crystal; space group; case; theory; remark; result
amorphous InGaZnO4 with 6.9 OH per nm²; -; butanethiol adsorbed, 1.16 nm² cell; ωB97M-V//r2SCAN+rVV10; "not checked against measurements; one patch of a glass that a learned potential made; the slab has a lower form"; E_ads of the molecule (negative = bound) -0.94 eV
alpha-cristobalite SiO2 (101) surface carrying 4.9 × 10¹⁴ NH2/cm²; -; band of the rock of NH2 bonded to Hf and Si (2 modes per cell) at the reacting site after the step N-H* + Hf(NEtMe)4 → N-Hf(NEtMe)3* + HNEtMe, 1.6 nm² supercell; rev-vdW-DF2; "not checked against measurements; one of several forms of this termination; the product may have lower forms; less sure, as it couples to atoms that were held"; infrared intensity I⊥ (per cell, field perpendicular to the surface plane) 3.2 km/mol
clean Ru(0001) surface; -; "reaction HexSH → C6H13S* + H* (by S-H scission; HexSH = hexanethiol), 1.01 nm² surface unit cell"; rev-vdW-DF2//r2SCAN+rVV10; "r2SCAN+rVV10 missed its lab check on barriers; a lower path may exist"; "activation energy from the adsorbed state 0.17 eV; apparent activation energy relative to the separated reactants -1.81 eV"
monoclinic hafnium oxide; No. 14; vacancy–N complex (V_O–N_O), charge 0, spin 1/2, on the O site with 4 Hf at a mean 2.20 Å and the O site with 3 Hf at a mean 2.08 Å, about C1 symmetry, nucleus: Hf with 7 O at 2.05 to 2.25 Å, 3.37 Å from the atom with the most spin; r2SCAN on HSE06 geometries; "hardly checked against measurements for such a metal; the orbital term is left out, and may be large; the isotropic part lacks core polarization"; "isotropic hyperfine coupling constant of ¹⁷⁷Hf 17.3 MHz; ¹⁷⁷Hf anisotropic hyperfine parameter b (A∥ = a + 2b) 0.43 MHz"